Computed values

1. vacuum-separated Hf<sub>0.5</sub>Zr<sub>0.5</sub>O<sub>2</sub> (201) slab containing 8 cation planes and constructed from the antipolar orthorhombic structure (space group Pbca), indexed with a = 10.0 Å, b = 5.2 Å, c = 5.1 Å, alternating Hf/Zr layers, coverage of 6 H<sub>2</sub>O per 75 Å² surface cell on each side: r2SCAN+rVV10 (remark: not checked against measurements; some molecules are loosely bound and turn easily; sensitive to the arrangement of H) mean cation Bader charge in cation layer 1 (counted from the face with the higher vacuum level) 2.67 e, mean cation Bader charge in cation layer 2 (counted from the face with the higher vacuum level) 2.67 e, mean cation Bader charge in cation layer 3 (counted from the face with the higher vacuum level) 2.67 e, mean cation Bader charge in cation layer 4 (counted from the face with the higher vacuum level) 2.67 e, mean cation Bader charge in cation layer 5 (counted from the face with the higher vacuum level) 2.67 e, mean cation Bader charge in cation layer 6 (counted from the face with the higher vacuum level) 2.67 e